According to HSE06 hybrid DFT, the C_F defect in sellaite (MgF2) (remark: this charge state isn't settled) has a shortest C–F separation, defect charge +1 of 1.45 angstrom, an off-center displacement of C (charge state +1) of 0.66 angstrom, a shortest C–Mg separation, defect charge -2 of 2.05 angstrom, an off-center displacement of C (charge state -2) of 0.91 angstrom, a shortest C–Mg separation, defect charge -3 of 2.08 angstrom and an off-center displacement of C (charge state -3) of 1.27 angstrom. At the r2SCAN meta-GGA level, the C_i defect in cubic CaF2 (space group Fm-3m) shows a shortest C–F separation, defect charge +2 of 1.45 angstrom, a shortest C–F separation, defect charge +1 of 1.48 angstrom, a shortest C–F separation, defect charge 0 of 1.41 angstrom, a shortest C–F separation, defect charge -1 of 1.53 angstrom, a shortest C–Ca separation, defect charge -2 of 2.26 angstrom and a shortest C–Ca separation, defect charge -3 of 2.14 angstrom.